First-principles data

When monoclinic NpAsSe (space group P2_1/m, No. 11) is calculated with DFT-r2SCAN, the K/G is 1.41, the speed of sound (longitudinal) is 3.81 km s⁻¹, the sound velocity vT (shear mode) is 2.30 km s⁻¹, the mean sound velocity vm is 2.54 km s⁻¹, the Debye temperature is 264 K and the glass limit of κ_lat is 0.57 W/m·K.
When LaAg4Al (space group Cmmm) is calculated with DFT-r2SCAN, the occupation n_3p per Al atom is 2.7 and the occupied Al 3p band centre relative to EF is -2.67 eV.
When trigonal Mn2TiS6 (space group P-3m1, No. 164) is calculated with r2SCAN+rVV10, the mh (∥ ab) is 1.6 m_0 and the hole eff. mass (c direction) is 0.43 m_0.
We ran r2SCAN+U on monoclinic Cu3CoCl2F6 (space group C2/m, No. 12) and found that its ΔE_hull is 82 meV/atom and its density is 4.31 g/cm^3.
When triclinic C12H19NO3 (space group P1, No. 1) is calculated with r2SCAN+rVV10, the ΔE_hull is 118 meV/atom, the cohesive energy (E_coh) is 4.58 eV per atom and the density is 1.26 g/cm^3.
When rhombohedral Ti3Ta3Sn2 (space group R32, No. 155) is calculated with DFT-r2SCAN, the E_f is -0.19 eV per atom.
We ran DFT-HSE06 on PdGaO2 (space group P63/mmc) and found that its computed electronic band gap is 0.00 eV.
When Tl2SnCl4F2 (space group C2/m) is calculated with r2SCAN+rVV10 shifted to the HSE06 gap, the optical absorption edge at 1 μm⁻¹ (direct transitions only) is 5.02 eV, the computed excess of the optical onset over the energy gap is 1.03 eV, the optical absorption edge at 10 μm⁻¹ (direct transitions only) is 5.61 eV, the 589 nm absorption coefficient due to k-conserving transitions is 0.00 per μm and the ideal solar cell efficiency for a 0.5 μm thick absorber with direct absorption only is 0.0 %.
We ran DFT-r2SCAN on LaSc4Cu5 (space group P4/mmm) and found that its occupation n_5d per La atom is 2.6, its occupied La 5d band centre relative to EF is -1.77 eV, its occupation n_4f per La atom is 0.2, its occupied La 4f band centre relative to EF is -1.32 eV, its occupation n_3d per Sc atom is 1.9 and its occupied Sc 3d band centre relative to EF is -1.89 eV.
When orthorhombic Hf3NbMn4 (space group Pmmm, No. 47) is calculated with DFT-r2SCAN, the net spin moment is 0.77 μ_B/atom.
We ran DFT-r2SCAN on orthorhombic LaZnIn2 (space group Cmcm, No. 63) and found that its N_5d(EF) of La in states/(eV·La atom) is 0.87, its N_4f(EF) of La in states/(eV·La atom) is 0.10, its N_3d(EF) of Zn in states/(eV·Zn atom) is 0.014, its N_5s(EF) of In in states/(eV·In atom) is 0.072 and its N_5p(EF) of In in states/(eV·In atom) is 0.31.
We ran DFT-HSE06 on trigonal Ba9Sn3N2 (space group P-3m1, No. 164) and found that its computed SOC-corrected band gap is 0.00 eV.
When monoclinic Ti8V2Ir (space group C2/m, No. 12) is calculated with DFT-r2SCAN, the density of states at the Fermi energy is 0.78 per eV per atom.
When triclinic K8Cr4UO18(NO3)2 (space group P-1, No. 2) is calculated with DFT-r2SCAN, the ΔE_hull is 0.0 meV/atom, the cohesive energy (E_coh) is 4.63 eV per atom, the density is 3.12 g/cm^3 and the SOC-corrected formation energy is -1.971 eV per atom.
We ran DFT-r2SCAN on tetragonal Cu2As (space group P4/nmm, No. 129) and found that its mean Bader basin volume V_Bader of Cu is 11.6 Å3 and its mean Bader basin volume V_Bader of As is 18.8 Å3.
We ran r2SCAN+U on monoclinic SrCaMnTiO6 (space group P2_1, No. 4) and found that its K/G is 1.84, its speed of sound (longitudinal) is 8.21 km s⁻¹, its sound velocity vT (shear mode) is 4.61 km s⁻¹, its mean sound velocity vm is 5.13 km s⁻¹, its Debye temperature is 684 K and its glass limit of κ_lat is 1.9 W/m·K.
We ran DFT-r2SCAN on orthorhombic Ti2NbPt (space group Ama2, No. 40) and found that its average net Bader charge per Ti atom is 1.09 e, its average net Bader charge per Nb atom is 0.36 e and its average net Bader charge per Pt atom is -2.55 e.
When triclinic Ni7Rh2Pd (space group P-1, No. 2) is calculated with DFT-r2SCAN, the density of states at the Fermi energy is 0.99 per eV per atom.
We ran DFT-r2SCAN on orthorhombic BaIrIn4 (space group Pmma, No. 51) and found that its G-modulus is 31.6 GPa, its Young's modulus E is 79.6 GPa, its Poisson's ratio is 0.26, its density is 8.51 g/cm^3, its B is 53.8 GPa and its elastic anisotropy (universal index) is 0.60.
When monoclinic InIrCl6 (space group C2, No. 5) is calculated with r2SCAN+rVV10, the E_f is -1.13 eV per atom.
We ran DFT-r2SCAN on orthorhombic Ru2ZnP (space group Cmcm, No. 63) and found that its stiffness matrix element C44 is 101 GPa, its stiffness matrix element C55 is 114 GPa and its stiffness matrix element C66 is 48.1 GPa.
When rhombohedral SrAg8In3 (space group R3m, No. 160) is calculated with DFT-r2SCAN, the average net Bader charge per Sr atom is 1.37 e, the average net Bader charge per Ag atom is -0.24 e and the average net Bader charge per In atom is 0.18 e.
We ran DFT-r2SCAN on La2PdZn3Ga4 (space group P-4m2) and found that its E_f is -0.63 eV per atom.
When orthorhombic Li3CuF6 (space group Pna2_1, No. 33) is calculated with DFT-r2SCAN, the E_f is -2.60 eV per atom.
When trigonal SrNpZrO6 (space group P-31c, No. 163) is calculated with r2SCAN+U, the occupation n_6d per Np atom is 1.6, the occupied Np 6d band centre relative to the VBM is -3.28 eV, the occupation n_5f per Np atom is 3.5, the occupied Np 5f band centre relative to the VBM is -1.42 eV, the occupation n_4d per Zr atom is 1.7 and the occupied Zr 4d band centre relative to the VBM is -2.91 eV.
We ran DFT-r2SCAN on tetragonal Sc2MoRh9 (space group P4/mmm, No. 123) and found that its ħω_p (intraband, unscreened) is 4.94 eV, its minimum unscreened plasma energy over polarizations is 4.51 eV, its lowest plasmon excitation energy is 9.69 eV, its plasmonic quality factor −ε1/ε2 at 633 nm is 0.37, its solar absorptance at zero transmittance is 31 % and its visible light transmission (VLT) through a 10 nm film is 13 %.
When L12 PdCu3 is calculated with DFT-r2SCAN, the absorptive part of the interband relative permittivity at 3 eV is 9.9 and the absorptive part of the interband relative permittivity at 5 eV is 5.5.
We ran DFT-r2SCAN on monoclinic Ba8RhAu2In (space group P2/m, No. 10) and found that its unscreened plasma frequency is 1.84 eV, its Fermi-surface rms average of vF is 2.75 ×10⁵ m/s, its resistivity–mean free path product (ρλ) is 42.9 ×10⁻¹⁶ Ω m², its lowest plasma frequency ωp is 1.60 eV, its maximum plasma energy ħω_p is 2.06 eV and its product of resistivity and electron mean free path along the most favourable axis is 36.2 ×10⁻¹⁶ Ω m².
When Ce2YNi2Si2 (space group R-3m) is calculated with DFT-r2SCAN, the occupation n_3d per Ni atom is 8.8, the occupied Ni 3d band centre relative to EF is -2.05 eV, the occupation n_3p per Si atom is 3.0 and the occupied Si 3p band centre relative to EF is -2.86 eV.
When tetragonal Na2LiAsS4 (space group I-42m, No. 121) is calculated with DFT-r2SCAN, the mh (∥ ab) is 1.3 m_0 and the hole eff. mass (c direction) is 2.2 m_0.
When rhombohedral KLi2BiCl6 (space group R-3, No. 148) is calculated with r2SCAN shifted to the HSE06 gap + SOC, the refractive index n (λ → ∞) is 1.81, the ε∞ is 3.27, the RI at 589 nm is 1.87, the Δn (long-wavelength limit) is 0.056, the double refraction for 589 nm light is 0.064 and the reciprocal dispersive power is 16.
When ZnCoO3 (space group C2/c) is calculated with r2SCAN+U, the electron effective mass along c is 5.5 m_0 and the me*[010] is 6.5 m_0.